Computed values

We ran r²SCAN+D3(BJ) on trigonal TaHfMoS6 in #156 and found that its ΔHf is -1.28 eV per atom.